Calculated properties

formula  space group  case  theory  density of states within about 0.2 eV of the Fermi energy [states/eV per atom]  spin polarization P close to the Fermi level [%]  largest single-site spin moment (m_max) [Bohr magnetons]  strain energy per atom [meV atom⁻¹]  uniaxial stress (+ tensile, − compressive) [GPa]
CrMnB8  C2/m  +2.4% uniaxial strain along [100], other dimensions held  GGA-PBE  0.164  25.27  0.632  7.946  14.24